First-principles data

PBEsol+D3(BJ) run on Al₅P₄Sb in #119 (remark: doubtful) finished: CBM effective mass = 0.33 m_e
DFT-PBEsol run on GaPSSe3 in P1 finished: CBM effective mass = 0.65 m_e
DFT (r2SCAN) run on Ca₄RbP₂As in #123 finished: CBM effective mass = 0.53 m_e
r2SCAN+D3(BJ)-ATM run on ZnCdMg₄O₆ in #12 finished: CBM effective mass = 0.33 m_e
r2SCAN+D3(BJ) run on GaInSeTe in #156 finished: CBM effective mass = 0.13 m_e
HLE17 run on GaKSiSeS₃ in #1 finished: CBM effective mass = 1.14 m_e
DFT (r2SCAN) run on Al₂Ga₂Sc₃N₇ in #166 finished: CBM effective mass = 0.40 m_e
MS1 run on TlAgSiSe₄ in #82 finished: CBM effective mass = 0.19 m_e